LiBeP (space group #129), (100)-oriented surface, 9.0 Å thin film by PBE+D3(BJ) → valence band maximum below the vacuum level 4.44 eV
Sn4GeSeTe4 (space group #160), (11-20)-oriented surface, 6.5 Å thin film by PBEsol → valence band maximum below the vacuum level 4.51 eV